Computed values

1. HfS2 (P63/mmc), Ta on Hf's site: r²SCAN+rVV10 with HSE06 band edges (remark: further charges may be stable) number of unpaired electrons (q = +1) 0.00, number of unpaired electrons (q = 0) 1
2. wurtzite CuI (P63mc), (10-10) surface, ending in CuI over CuI, from the bulk band edges: r²SCAN+rVV10 CBM depth below vacuum 3.10 eV [measured: CuI (F-43m): electron affinity 3 eV]